Simulation summary

r2SCAN + Landauer transport gives Co on the Al site at the Σ3 (112)[1-10] symmetric tilt GB in L1_2 Al3Sc (0.61 solute atoms per nm²) (remark: this method missed its lab check on pure metals' clean boundaries; what a magnetic solute adds depends strongly on the functional; the functionals differ on the solute's moment; may not be converged) a spin-up specific resistance of 3.82 fΩ m² and an AR_↓ of 3.82 fΩ m².